Q: What does PBEsol on rescaled r2SCAN geometries give for cleavage along a (100) plane doped with Pd at Mo sites in cubic Mo [Im-3m, no. 229] (Pd coverage 2.52 atoms nm⁻² or 1 per 4 primitive 1×1 cells, no net cell charge, cleavage through a 1.58 Å interlayer gap) (remark: the same calculation in r2SCAN missed its lab check; may be of another magnetic state)?
A: The relaxed ΔW_sep per Pd atom (bulk-to-surface E_seg, negative if embrittling) is -2.35 eV and the relative change in relaxed work of separation with respect to the pure crystal is -13.5 %.